Computed values

r2SCAN run on stannite CZTS finished: electron density of states mass = 0.11 m_e, effective density of conduction states at 300 K = 9.8e+17 per cm³, distance to the next conduction band = 1.68 eV, hole mass = 0.77 m_e, hole density of states mass = 1.6 m_e, effective density of valence states at 300 K = 5e+19 per cm³
r2SCAN run on CsSnIO6 (P312) finished: electron density of states mass = 0.61 m_e, effective density of conduction states at 300 K = 1.2e+19 per cm³, distance to the next conduction band = 2.91 eV, hole mass = 9.0 m_e, hole density of states mass = 10 m_e, effective density of valence states at 300 K = 8e+20 per cm³
r2SCAN+rVV10 run on K3LiU3S8 (R-3m) finished: electron density of states mass = 6.9 m_e, effective density of conduction states at 300 K = 4.5e+20 per cm³, distance to the next conduction band of its spin = 0.01 eV, distance to the conduction bottom of the other spin = 0.89 eV, hole mass = 7.3 m_e, hole density of states mass = 8.1 m_e
r2SCAN+rVV10 run on K₃ErTm₂Se₆ (C2/m, #12) finished: electron density of states mass = 1.3 m_e, effective density of conduction states at 300 K = 3.9e+19 per cm³, distance to the next conduction band = 0.36 eV, hole mass = 0.69 m_e, hole density of states mass = 1.3 m_e, effective density of valence states at 300 K = 3.9e+19 per cm³
r2SCAN+U run on ZnMnF₅ (C2/c, #15) finished: electron density of states mass = 3.3 m_e, effective density of conduction states at 300 K = 1.5e+20 per cm³, distance to the next conduction band of its spin = 0.30 eV, hole mass = 13 m_e, hole density of states mass = 17 m_e, effective density of valence states at 300 K = 1.8e+21 per cm³
r2SCAN run on Ta2Pt3Se8 (Pbam) finished: electron density of states mass = 0.70 m_e, effective density of conduction states at 300 K = 1.5e+19 per cm³, distance to the next conduction band = 0.21 eV, hole mass = 2.1 m_e, hole density of states mass = 3.1 m_e, effective density of valence states at 300 K = 1.4e+20 per cm³
r2SCAN run on Rb₃NpF₆ (C2, #5) finished: electron density of states mass = 0.40 m_e, effective density of conduction states at 300 K = 6.4e+18 per cm³, distance to the next conduction band of its spin = 0.54 eV, distance to the conduction bottom of the other spin = 0.04 eV, hole density of states mass = 29 m_e, effective density of valence states at 300 K = 3.9e+21 per cm³
r2SCAN+rVV10 run on RbPaBi₂ (R3̄m, #166) finished: electron density of states mass = 13 m_e, effective density of conduction states at 300 K = 1.2e+21 per cm³, distance to the next conduction band = 0.05 eV, hole mass = 1.6 m_e, hole density of states mass = 10 m_e, effective density of valence states at 300 K = 8.4e+20 per cm³
r2SCAN+rVV10 run on Na₂CeI₆ (R3̄, #148) finished: electron density of states mass = 36 m_e, effective density of conduction states at 300 K = 5.5e+21 per cm³, distance to the next conduction band = 0.15 eV, hole mass = 2.4 m_e, hole density of states mass = 3.3 m_e, effective density of valence states at 300 K = 1.5e+20 per cm³
r2SCAN run on PbAl₂Sb₂O₇ (R32, #155) finished: electron density of states mass = 3.5 m_e, effective density of conduction states at 300 K = 1.6e+20 per cm³, distance to the next conduction band = 1.00 eV, hole mass = 0.97 m_e, hole density of states mass = 0.95 m_e, effective density of valence states at 300 K = 2.3e+19 per cm³
r2SCAN run on Mg₂TaN₃ (Cmc2₁, #36) finished: electron density of states mass = 1.3 m_e, effective density of conduction states at 300 K = 3.6e+19 per cm³, distance to the next conduction band = 0.64 eV, hole mass = 1.8 m_e, hole density of states mass = 5.5 m_e, effective density of valence states at 300 K = 3.2e+20 per cm³
r2SCAN+rVV10 run on AlPSe₃ (C2/m, #12) finished: electron density of states mass = 0.98 m_e, effective density of conduction states at 300 K = 2.4e+19 per cm³, distance to the next conduction band = 0.21 eV, hole mass = 0.60 m_e, hole density of states mass = 4.1 m_e, effective density of valence states at 300 K = 2.1e+20 per cm³
r2SCAN+rVV10 run on C₁₂H₃₆I₄O₆S₆Zn (R3̄, #148) finished: electron density of states mass = 17 m_e, effective density of conduction states at 300 K = 1.8e+21 per cm³, distance to the next conduction band = 2.05 eV, hole density of states mass = 19 m_e, effective density of valence states at 300 K = 2.1e+21 per cm³, distance to the next valence band = 0.35 eV
r2SCAN+rVV10 run on CsRbAuAs (P2₁/m, #11) finished: electron density of states mass = 0.40 m_e, effective density of conduction states at 300 K = 6.2e+18 per cm³, distance to the next conduction band = 0.72 eV, hole mass = 1.8 m_e, hole density of states mass = 1.7 m_e, effective density of valence states at 300 K = 5.5e+19 per cm³
r2SCAN run on NaLu(SeO₄)₂ (C2/m, #12) finished: electron density of states mass = 0.58 m_e, effective density of conduction states at 300 K = 1.1e+19 per cm³, distance to the next conduction band = 1.32 eV, hole mass = 5.6 m_e, hole density of states mass = 10 m_e, effective density of valence states at 300 K = 8.4e+20 per cm³
r2SCAN+U run on ZnCrO3 (C2/c) finished: electron density of states mass = 5.6 m_e, effective density of conduction states at 300 K = 3.3e+20 per cm³, distance to the next conduction band of its spin = 0.04 eV, distance to the conduction bottom of the other spin = 1.83 eV, hole mass = 2.8 m_e, hole density of states mass = 2.6 m_e
r2SCAN+rVV10 run on C₁₂H₂₀OS₄ (P1̄, #2) finished: electron density of states mass = 5.5 m_e, effective density of conduction states at 300 K = 3.2e+20 per cm³, distance to the next conduction band = 0.06 eV, hole mass = 12 m_e, hole density of states mass = 11 m_e, effective density of valence states at 300 K = 9e+20 per cm³
r2SCAN+U run on LiCaVF₆ (P312, #149) finished: electron density of states mass = 18 m_e, effective density of conduction states at 300 K = 2e+21 per cm³, distance to the next conduction band of its spin = 2.17 eV, distance to the conduction bottom of the other spin = 1.23 eV, hole mass = 47 m_e, hole density of states mass = 22 m_e
HSE06 run on copper aluminate (Fd3̄m, #227) finished: electron density of states mass = 2.1 m_e, effective density of conduction states at 300 K = 7.6e+19 per cm³, hole mass = 1.5 m_e, hole density of states mass = 4.6 m_e, effective density of valence states at 300 K = 2.5e+20 per cm³
r2SCAN+rVV10 run on CuUI₆ (C2, #5) finished: electron density of states mass = 10 m_e, effective density of conduction states at 300 K = 8e+20 per cm³, distance to the next conduction band of its spin = 0.00 eV, hole mass = 6.3 m_e, hole density of states mass = 4.2 m_e, effective density of valence states at 300 K = 2.2e+20 per cm³
r2SCAN+rVV10 run on BaCaCdCl6 (P-31c) finished: electron density of states mass = 0.62 m_e, effective density of conduction states at 300 K = 1.2e+19 per cm³, distance to the next conduction band = 0.28 eV, hole mass = 12 m_e, hole density of states mass = 16 m_e, effective density of valence states at 300 K = 1.5e+21 per cm³
r2SCAN+rVV10 run on KNa2PrCl6 (R3) finished: electron density of states mass = 21 m_e, effective density of conduction states at 300 K = 2.4e+21 per cm³, distance to the next conduction band = 0.01 eV, hole mass = 18 m_e, hole density of states mass = 22 m_e, effective density of valence states at 300 K = 2.5e+21 per cm³
r2SCAN run on YbPuO₄ (R3̄m, #166) finished: electron density of states mass = 9.8 m_e, effective density of conduction states at 300 K = 7.7e+20 per cm³, distance to the next conduction band of its spin = 0.65 eV, distance to the conduction bottom of the other spin = 1.49 eV, hole mass = 2.0 m_e, hole density of states mass = 2.2 m_e
r2SCAN run on ThPuO₄ (R3̄m, #166) finished: electron density of states mass = 12 m_e, effective density of conduction states at 300 K = 1.1e+21 per cm³, distance to the next conduction band of its spin = 0.00 eV, distance to the conduction bottom of the other spin = 0.94 eV, hole mass = 7.8 m_e, hole density of states mass = 9.4 m_e
r2SCAN run on UNp₂O₆ (Immm, #71) finished: electron density of states mass = 8.1 m_e, effective density of conduction states at 300 K = 5.8e+20 per cm³, distance to the next conduction band of its spin = 0.00 eV, hole mass = 11 m_e, hole density of states mass = 15 m_e, effective density of valence states at 300 K = 1.4e+21 per cm³
r2SCAN run on Rb2B4O7 (P-1) finished: electron density of states mass = 0.59 m_e, effective density of conduction states at 300 K = 1.1e+19 per cm³, distance to the next conduction band = 0.89 eV, hole mass = 15 m_e, hole density of states mass = 16 m_e, effective density of valence states at 300 K = 1.5e+21 per cm³
r2SCAN+U run on Ba₂VOF₆ (Cc, #9) finished: electron density of states mass = 7.9 m_e, effective density of conduction states at 300 K = 5.5e+20 per cm³, distance to the next conduction band of its spin = 0.00 eV, distance to the conduction bottom of the other spin = 0.79 eV, hole density of states mass = 19 m_e, effective density of valence states at 300 K = 2.1e+21 per cm³
r2SCAN+U run on Mn₃Cr₃V₂O₁₆ (P1, #1) finished: electron density of states mass = 6.8 m_e, effective density of conduction states at 300 K = 4.4e+20 per cm³, distance to the next conduction band of its spin = 0.40 eV, distance to the conduction bottom of the other spin = 0.93 eV, hole mass = 8.2 m_e, hole density of states mass = 8.6 m_e
r2SCAN run on NaGe2O2(AsO4) (C2/c) finished: electron density of states mass = 1.8 m_e, effective density of conduction states at 300 K = 6e+19 per cm³, distance to the next conduction band = 0.41 eV, hole mass = 4.0 m_e, hole density of states mass = 6.5 m_e, effective density of valence states at 300 K = 4.1e+20 per cm³
r2SCAN+rVV10 run on cubic sodium antimonide finished: electron density of states mass = 0.41 m_e, effective density of conduction states at 300 K = 6.6e+18 per cm³, distance to the next conduction band = 1.66 eV, hole mass = 0.83 m_e, hole density of states mass = 4.1 m_e, effective density of valence states at 300 K = 2e+20 per cm³
r2SCAN run on YCuOS (Pmmn, #59) finished: electron density of states mass = 0.32 m_e, effective density of conduction states at 300 K = 4.6e+18 per cm³, distance to the next conduction band = 0.35 eV, hole mass = 1.3 m_e, hole density of states mass = 3.5 m_e, effective density of valence states at 300 K = 1.7e+20 per cm³
r2SCAN+rVV10 run on KSrVSe₄ (P2₁/m, #11) finished: electron density of states mass = 1.9 m_e, effective density of conduction states at 300 K = 6.4e+19 per cm³, distance to the next conduction band = 0.17 eV, hole mass = 0.95 m_e, hole density of states mass = 2.8 m_e, effective density of valence states at 300 K = 1.2e+20 per cm³